DFT results

When Nb$_3$AlC [Cmcm] is calculated with DFT (PBEsol), the rigidity modulus is 106 GPa and the Young's modulus E is 269 GPa.
When Pu$_4$Ru$_7$Ge$_6$ [Im-3m] is calculated with r2SCAN meta-GGA, the highest magnetic moment on any atom is 4.41 μB, the μ$_{0M}$ is 0.68 T, the magnitude of the spin polarisation of the Fermi-level density of states is 11 % and the energy of the lowest non-ferromagnetic order relative to the ferromagnetic state is 24 meV per magnetic atom.
When germanium(II) sulfide [Cmcm] is calculated with r2SCAN+D4, for its lowest face, the γ$_s$ is 0.11 J/m^2 and the ionisation energy (IE) for this crystal face is 5.10 eV.
We ran r2SCANh on ordered AgIn$_{0.125}$Ga$_{0.875}$O$_2$ [C2/m] and found that its magnetic moment per atom is 0.00 μB per atom.